First-principles data

formula & space group & case & functional & remark & result & lab value \\
\hline
WRuO4 & Cmmm & (010) surface, 13.7 Å film & PW91 & - & mean density of states in a window of roughly ±0.2 eV centred on EF 0.492 states/eV per atom & - \\
NiPt & - & (110) film, about 12 Å thick ({100} on the underlying cubic axes), with Si for the outermost Pt & PBE & - & vacuum work function 4.5 eV & - \\
Hg4Se5Zn (11-20) & R3m & 4.3 Å thick layer & LAK & - & ionisation energy 5.6 eV & - \\
HfN2Ti & Pmmn & - & r2SCAN+D3(BJ)-ATM & - & enthalpy of formation -1.9 eV atom⁻¹ & - \\
CGe3Si4 & Amm2 & Bi-on-Si substitution (next to 2 C), sublattice concentration 1/16 & GFN1-xTB (tight binding) & - & mean density of states in a window of roughly ±0.4 eV centred on EF 0.172 states/eV per atom & - \\
GeHf4N8Si & C2/m & - & PBEsol & doubtful: the cell and its end members may not have kept one structure & mixing energy relative to Ge5SiN8 and Hf5SiN8 in the R-3m structure 80.28 meV per atom & - \\
orthorhombic CMo2 (001) & - & 5.2 Å thick layer & PET-OMAD-S (machine-learned potential) & - & surface energy 3.2 J m⁻² & - \\
GaHg2Pb2Pt & R-3m & neutral missing Pt atom, 24-atom host supercell, chemical potentials taken from the elemental phases & r²SCAN & doubtful: it includes the strain energy of another functional's geometry & ΔEf 1.1 eV & - \\
rock salt HRb & - & - & PBE & - & mean high-frequency relative permittivity 2.849; n_avg (long-wavelength limit, mean over directions) 1.688; optical birefringence (extraordinary minus ordinary) 0.000 & - \\
hexagonal close-packed Ni & - & substitutional Cu, dopant: Cu, 4.17% & PBEsol & - & lattice parameter a 2.449 Å; lattice parameter c 4.022 Å; mean dopant–neighbour distance over the 12 closest atoms 2.464 Å; per-atom volume change ΔV/V0 0.386 % & - \\
C2IrY & Amm2 & - & optB88-vdW & doubtful: it includes the strain energy of another functional's geometry & enthalpy of formation -0.4 eV atom⁻¹ & - \\
NiS2 (001) & Pnma & 5.5 Å thick layer & WC & - & theoretical Eg 0.0 eV & bulk NiS2 (pyrite, Pa-3): band gap 0.3 eV \\